DFT results

Q: What does HSE06 hybrid DFT give for Zn3SeTe2 [C222] (+1.5% biaxial strain in the (001) plane)?
A: The lattice constant a is 4.330 angstrom, the b-axis lattice constant is 7.300 angstrom, the lattice parameter c is 9.390 angstrom, the mass density is 5.933 g/cm3, the mean nearest-neighbour distance is 2.623 angstrom and the min. Zn–1NN distance is 2.568 angstrom.

Q: What does r2SCAN meta-GGA give for NaZnCdInS4 [P1]?
A: The lattice constant a is 4.060 angstrom, the b-axis lattice constant is 7.135 angstrom, the lattice parameter c is 7.645 angstrom, the mass density is 3.801 g/cm3 and the mean nearest-neighbour distance is 2.425 angstrom.